First-principles data

Calculations on a nanosheet of monoclinic BiSb₃Se₂Te₄ (No. 8) (2-layer slab) with PET-MAD-S 1.6+D3(BJ) (machine-learned potential) yield a cleavage energy of 0.3 J/m².
Calculations on the (110) surface of 3C-SiC (F-43m) (7.7 Å film, hydrogen-capped) with PBE0@PBE yield a calculated band gap of 3.7 eV. In the lab, bulk SiC (3C, F-43m) shows a band gap of 2.3 eV (indirect).
Calculations on CdZrNi2In (Cmmm) with DFT-LDA yield a calculated band gap of 0.0 eV.
With GGA-PBEsol, we obtain for a neutral Li vacancy in rhombohedral LiAlSn₂O₆ (No. 146) (40-site supercell, all Δμ = 0 relative to the elemental phases) a defect formation energy of 5.5 eV.
Calculations on the (101) tetragonal Sc₂Co surface (No. 140) (d_slab = 10.5 Å) with r²SCAN yield a work function of 3.5 eV.
Calculations on orthorhombic Na₂LiGaAs₂ (No. 64) with PBE0@PBE yield a calculated band gap of 1.9 eV.
With LAK, we obtain for trigonal WHfS₂Se₂ (No. 156) a density of states within about 0.4 eV of the Fermi level of 0.139 states/eV per atom.
Calculations on the (110) surface of CsCl-type CsBr (Pm-3m) (15.0 Å film) with HSE06@PBE yield a calculated smallest direct gap of 5.063 eV. Measurements on bulk CsBr (CsCl type, Pm-3m) find a band gap of 7.3 eV (mostly low-temperature values).
With PET-OMAD-S (machine-learned potential), we obtain for monoclinic SnSi₄C₂Ge₃ (No. 8) a shear modulus (Hill average) of 61.00 GPa, a Young's modulus (Hill average) of 152.4 GPa, a Poisson's ratio (Hill average) of 0.249, a Vickers hardness (empirical estimate) of 9.212 GPa, a longitudinal speed of sound in a polycrystal of 6.352 km/s and a transverse speed of sound in a polycrystal of 3.670 km/s.
With PBE+rVV10L, we obtain for orthorhombic Ca₂SnO₄ (No. 55) (remark: doubtful: it includes the strain energy of another functional's geometry) an energy of formation of -2.6 eV per atom.
With DFT-LDA, we obtain for the (100) orthorhombic InCl surface (No. 63) (d_slab = 8.6 Å) an ionization potential of 5.5 eV.
Calculations on monoclinic Sb₄Se₃Te₃ (No. 12) with MACE-MPA-0 (machine-learned potential) yield a volume of 32 Å³ per atom.